DFT results

PBEsol on r2SCAN geometries gives dissolved Zn in Ta2C in P-3m1 (chemical-potential range limited by precipitation of the pure elements or by vacancies forming spontaneously, without other compounds as competing phases) (remark: the same calculation in r2SCAN missed its lab check) a Ta-rich equilibrium activation enthalpy of diffusion via V_Ta, with its most stable site as the zero of energy of 8.42 eV and an activation energy for Ta-vacancy-mediated diffusion at equilibrium under C-rich conditions, referenced to the most stable site of 7.42 eV.

DFT-r2SCAN gives dissolved Na in TaN in P-6m2 (rich limits set by the pure elements or spontaneous vacancies, ignoring other compounds) (remark: this method missed its lab check; a structure wasn't relaxed in its final electronic state; this route is in doubt) a Ta-rich equilibrium activation enthalpy of diffusion via V_Ta, with its most stable site as the zero of energy of 6.02 eV and an activation energy for Ta-vacancy-mediated diffusion at equilibrium under N-rich conditions, referenced to the most stable site of 3.37 eV.